Calculated properties

ZnAl2Se3S [P1]
functional: r2SCAN
pressure derivative of the band gap: 107 meV/GPa
calculated bandgap volume deformation potential α_V: -4.97 eV
B: 46.4 GPa

C6H14O9 [C2/c]
functional: r2SCAN+rVV10
pressure derivative of the band gap: 8.4 meV/GPa
calculated bandgap volume deformation potential α_V: -0.14 eV
calculated direct-gap volume deformation potential a_V: 0.39 eV
B: 17.1 GPa

CuH [P6_3mc]
functional: r2SCAN
pressure derivative of the band gap: 4.2 meV/GPa
calculated bandgap volume deformation potential α_V: -0.50 eV
calculated direct-gap volume deformation potential a_V: 1.32 eV
B: 119 GPa
experimental value: bulk modulus 72.5 GPa (298 K, DAC XRD compression)

GdBi2O4I [P4/mmm]
functional: r2SCAN
pressure derivative of the band gap: 101 meV/GPa
calculated bandgap volume deformation potential α_V: -6.53 eV
logarithmic derivative of the magnetic moment with respect to volume: 0.01
B: 64.7 GPa

Cu2HgSiSe4 [I-42m]
functional: r2SCAN
pressure derivative of the band gap: 37.7 meV/GPa
calculated bandgap volume deformation potential α_V: -2.51 eV
calculated direct-gap volume deformation potential a_V: -2.51 eV
B: 66.6 GPa

maricite-type AgMnVO4
functional: r2SCAN+U
pressure derivative of the band gap: -18.1 meV/GPa
calculated bandgap volume deformation potential α_V: 1.88 eV
calculated direct-gap volume deformation potential a_V: 2.17 eV
logarithmic derivative of the magnetic moment with respect to volume: 0.10
B: 104 GPa

C8H16Cl2S2Se [C2/c]
functional: r2SCAN+rVV10
pressure derivative of the band gap: -4.2 meV/GPa
calculated bandgap volume deformation potential α_V: 0.06 eV
calculated direct-gap volume deformation potential a_V: 0.04 eV
B: 13.6 GPa

Nb2O2(SO4)3 [Pna21]
functional: r2SCAN
pressure derivative of the band gap: 41.6 meV/GPa
calculated bandgap volume deformation potential α_V: -1.50 eV
calculated direct-gap volume deformation potential a_V: -1.57 eV
B: 36.0 GPa

SnP3O9 [P-6c2]
functional: r2SCAN
pressure derivative of the band gap: -36.7 meV/GPa
calculated bandgap volume deformation potential α_V: 0.90 eV
calculated direct-gap volume deformation potential a_V: 0.93 eV
logarithmic derivative of the magnetic moment with respect to volume: 1.37
B: 24.6 GPa

Fr2PbI2Cl2 [I4/mmm]
functional: r2SCAN+rVV10
pressure derivative of the band gap: -96.0 meV/GPa
calculated bandgap volume deformation potential α_V: 1.65 eV
calculated direct-gap volume deformation potential a_V: 1.65 eV
B: 17.1 GPa

NH4H2PO3 [P2_1/c]
functional: r2SCAN+rVV10
pressure derivative of the band gap: 227 meV/GPa
calculated bandgap volume deformation potential α_V: -4.24 eV
calculated direct-gap volume deformation potential a_V: -4.50 eV
B: 18.7 GPa

rock salt NaBr [Fm-3m]
functional: r2SCAN+rVV10
pressure derivative of the band gap: 144 meV/GPa
calculated bandgap volume deformation potential α_V: -3.49 eV
calculated direct-gap volume deformation potential a_V: -3.49 eV
B: 24.3 GPa
experimental value: pressure slope of the gap 138 meV/GPa (NaCl structure, from exciton energy shift), bulk modulus 20 GPa (NaCl type, mean cation polyhedral modulus, equals crystal's by symmetry)